Compound  Case  Theory  Remark  Core-level Sb 3d5/2 binding energy (from the vacuum level of the adsorbate-free surface, calibrated to one measured line) [eV]
(101) surface of α-cristobalite SiO2 with a single-silanol density of 4.9 nm⁻²  Sb atom (in C6H18SbSi2Zn; bonded to Zn and 2 Si) of the adsorbed product of the step O-ZnCl* + Sb(SiMe3)3 → O-Zn(Sb(SiMe3)2)* + SiMe3Cl (earlier: ZnCl2 binds at O-H and loses Cl as HCl), 0.61 nm⁻² coverage  PBEsol ΔSCF on r²SCAN+rVV10 geometries  its lab check passed, but had no case like this; its calibration, in a metal, may not carry over; the product may have lower forms  533.32